## tetragonal MnCuYGe<sub>2</sub> (space group I-4m2), neutral Ge<sub>Mn</sub> center, 25 atoms per supercell, pure elements as reference
MACE-MPA-0 (machine-learned potential) results
formation energy E<sub>f</sub>: 1.39 eV

## monoclinic ordered Ge<sub>0.875</sub>Si<sub>0.125</sub> (space group Pm), neutral V<sub>Ge</sub> center (site 4 of 7), 32-atom supercell, Si-rich conditions
DFT (PBEsol) results
formation energy E<sub>f</sub>: 2.34 eV

## orthorhombic CuK<sub>2</sub>P (space group Cmcm), neutral Cu<sub>P</sub> center, 32 atoms per supercell, pure elements as reference
HSE06 hybrid DFT results
remark: doubtful: it includes the strain energy of another functional's geometry
formation energy E<sub>f</sub>: 3.98 eV

## CdGa2SiO6 (space group P-3m1), neutral Ga-on-Si antisite, 40-atom cell, from the pure elements
DFT (PBEsol) results
remark: doubtful
formation energy E<sub>f</sub>: 2.14 eV

## cubic SrNaAs (space group F-43m), neutral V<sub>Sr</sub> center, 24 atoms per supercell, pure elements as reference
DFT (PBEsol) results
formation energy E<sub>f</sub>: 4.41 eV

## cubic Al<sub>3</sub>U (space group Pm-3m), neutral H<sub>i</sub> center, 32-atom supercell, U-rich conditions
DFT-LDA results
remark: doubtful: it includes the strain energy of another functional's geometry
formation energy E<sub>f</sub>: -0.48 eV

## hexagonal ordered W<sub>0.75</sub>Mo<sub>0.25</sub>S<sub>1.5</sub>Se<sub>0.5</sub> (space group P-6m2), neutral V<sub>Se</sub> center, 36 atoms per supercell, pure elements as reference
HSE06 hybrid DFT results
remark: doubtful: it includes the strain energy of another functional's geometry
formation energy E<sub>f</sub>: 2.71 eV

## cubic Zr<sub>3</sub>MgO (space group Pm-3m), neutral V<sub>Mg</sub> center, 35 atoms per supercell, pure elements as reference
HSE06 hybrid DFT results
remark: doubtful: it includes the strain energy of another functional's geometry
formation energy E<sub>f</sub>: 2.66 eV